Crystal  Symmetry  Case  Method  Remark  Result
B<sub>5</sub>In<sub>2</sub>Sb<sub>7</sub>  R3m  -  MACE-MPA-0 (machine-learned potential)  -  elastic constant C11 110.5 GPa; elastic constant C12 52.75 GPa; elastic constant C13 37.11 GPa; elastic constant C33 73.25 GPa; elastic constant C44 -17.83 GPa
TeO3  P6322  -  r²SCANh  -  computed smallest direct gap 1.888 eV
In2AlGaAs2Sb2  Pm  -1.5% biaxial strain in the (001) plane  PET-OMAD-S (machine-learned potential)  without LO-TO splitting  highest zone-center phonon frequency 330 cm⁻¹
KLaHf2O6  P4/mmm  -  HSE06  -  volume 13.7 Å³ per atom
TaMo4N5  Amm2  -  PBEsol  -  density of states within about 0.2 eV of the Fermi level 0.473 states/eV per atom; shear modulus (Hill average) 192.3 GPa; Young's modulus (Hill average) 492.4 GPa; Poisson's ratio (Hill average) 0.280; longitudinal speed of sound in a polycrystal 7.749 km/s; transverse speed of sound in a polycrystal 4.281 km/s
MoPt<sub>3</sub>  I4/mmm  -  RPA@r²SCAN  doubtful: it includes the strain energy of another functional's geometry  formation energy -0.31 eV per atom
BiMo<sub>3</sub>  Pm-3n  -  HSEsol  -  computed band gap 0.00 eV
As<sub>2</sub>GaIn<sub>3</sub>PSb  Cm  -  HSE12s  -  computed smallest direct gap 0.477 eV; hole mass (harmonic mean over directions) 0.107 m_e
Al<sub>4</sub>As<sub>2</sub>NP  I-4  -  PBEsol  -  lowest optical phonon at the zone centre (negative if imaginary) 115.8 cm⁻¹
YHfCu4  P4/mmm  -  PET-OMAD-S (machine-learned potential)  -  volume 15.7 Å³ per atom
CdZnS2  R3m  -1.6% uniaxial strain along [0001]  AM05  -  energy relative to the unstrained cell 1.617 meV/atom; uniaxial stress, positive in tension -1.507 GPa
Ni<sub>2</sub>Si<sub>2</sub>Ta  I4/mmm  -  MACE-MPA-0 (machine-learned potential)  -  volume 12.7 Å³ per atom